r2SCAN meta-GGA predicts that a (102)-oriented In2CuAgS4 surface in I-4 (outermost layer AgCuIn2S3, subsurface S, from the bulk band edges) has an E_vac − E_CBM of 5.01 eV.
r2SCAN meta-GGA gives a (103)-oriented stannite SnMnCu2Se4 surface in I-42m (outermost layer Se, subsurface Mn, from the bulk band edges) an E_vac − E_CBM of 5.51 eV.
r2SCAN meta-GGA gives a (010)-oriented α-PbO2-type ZnF2 surface (outermost layer 2 F, subsurface Zn, from the bulk band edges) an E_vac − E_CBM of 3.94 eV.
r2SCAN+U gives a (100)-oriented elpasolite FeKCs2F6 surface (outermost layer F, subsurface 2 Cs, from the bulk band edges) an E_vac − E_CBM of 2.35 eV.
HSE06 hybrid DFT gives the (101) surface of Sr3In2O6 in I4/mmm (ending in InO over O, from the bulk band edges) an E_vac − E_CBM of 2.72 eV.
HSE06 hybrid DFT predicts that a (111)-oriented HfRu2Si surface in Fm-3m (outermost layer half a plane of Ru, subsurface Si, from the bulk band edges) has an E_vac − E_CBM of 3.59 eV.
HSE06 hybrid DFT predicts that the (100) surface of Mg6MnO8 in Fm-3m (ending in O over Mg4O2, from the bulk band edges) has an E_vac − E_CBM of 2.15 eV.
HSE06 hybrid DFT gives the (001) surface of yavapaiite-type BaGe(PO4)2 in C2/m (ending in half a plane of Ba over O, from the bulk band edges) an E_vac − E_CBM of -1.59 eV.
In experiments on BeO (P63mc), the electron affinity is 1.5 eV. HSE06 hybrid DFT gives a (100)-oriented BeO surface in P4_2/mnm (outermost layer BeO, subsurface BeO, from the bulk band edges) an E_vac − E_CBM of -0.88 eV.
HSE06 hybrid DFT predicts that a (101)-oriented IrSnCuS4 surface in Imma (outermost layer Cu, subsurface 2 S, from the bulk band edges) has an E_vac − E_CBM of 4.89 eV.
HSE06 hybrid DFT predicts that the (110) surface of ZnBeGe2N4 in I-4 (ending in N over BeGe, from the bulk band edges) has an E_vac − E_CBM of 3.32 eV.
HSE06 hybrid DFT predicts that a (101)-oriented SnGa2CdAs4 surface in I-42m (outermost layer half a plane of Cd, subsurface As, from the bulk band edges) has an E_vac − E_CBM of 4.34 eV.
r2SCAN meta-GGA predicts that the (101) surface of Rb7Au5O2 in Immm (ending in Au over 2 Rb, from the bulk band edges) has an E_vac − E_CBM of 2.41 eV.
r2SCAN+U gives a (10-2)-oriented Tutton salt Rb2Ni(SeO4)2·6H2O surface (outermost layer half a plane of H, subsurface half a plane of H and H, from the bulk band edges) an E_vac − E_CBM of 2.12 eV.
HSE06 hybrid DFT gives a (0001)-oriented Ir3LaSi7 surface in R-3c (outermost layer La, subsurface 3 Si, from the bulk band edges) an E_vac − E_CBM of 2.67 eV.
r2SCAN meta-GGA predicts that a (001)-oriented SnLi2S3 surface in C2/c (outermost layer half a plane of Li, subsurface 3 S, from the bulk band edges) has an E_vac − E_CBM of 2.90 eV.